Ga7P4As3 (R3), +0.5% biaxial strain in the (0001) plane / DFT-PBEsol / lowest optical phonon at the zone centre (negative if imaginary) 85.51 cm⁻¹
ZrHf (P-6m2) / PET-OMAD-S (machine-learned potential) / lowest optical phonon at the zone centre (negative if imaginary) 77.40 cm⁻¹
B2 CoAl (Pm-3m), +1% uniaxial strain along [111] / MACE-MPA-0 (machine-learned potential) / lowest optical phonon at the zone centre (negative if imaginary) 274.2 cm⁻¹
hafnium(IV) silicate (HfSiO4) (F-43m), -1.5% biaxial strain in the (001) plane / DFT-PBE / lowest optical phonon at the zone centre (negative if imaginary) -31.60 cm⁻¹ / mean electronic relative permittivity 2.234 / long-wavelength refractive index (mean over directions) 1.495 / birefringence (extraordinary less ordinary index) 0.017 [lab value: unstrained HfSiO4 (phase not stated): electronic permittivity 3.8]
CuPt-type GaInP2 / DFT-PBE / lowest optical phonon at the zone centre (negative if imaginary) 65.17 cm⁻¹
CaY (Pm-3m), -3% uniaxial strain along [110] / DFT-r2SCAN / lowest optical phonon at the zone centre (negative if imaginary) 171.7 cm⁻¹
Ga2PAs (P3m1) / PET-OMAD-S (machine-learned potential) / lowest optical phonon at the zone centre (negative if imaginary) 60.16 cm⁻¹
Suzuki-type MgLi6Cl8 / MACE-MPA-0 (machine-learned potential) / lowest optical phonon at the zone centre (negative if imaginary) 96.40 cm⁻¹
RbAu5 (P6/mmm) / MACE-MPA-0 (machine-learned potential) / lowest optical phonon at the zone centre (negative if imaginary) 51.32 cm⁻¹
Heusler AlRu2Ta, at 10 GPa / PET-OMat-S (machine-learned potential) / lowest optical phonon at the zone centre (negative if imaginary) 184.6 cm⁻¹
Co2Ir (P-3m1) / DFT-PBEsol (remark: not the ground state) / lowest optical phonon at the zone centre (negative if imaginary) 111.0 cm⁻¹
GaIn3As2P2 (P-4m2) / MACE-MPA-0+D3(BJ) (machine-learned potential) / lowest optical phonon at the zone centre (negative if imaginary) 48.19 cm⁻¹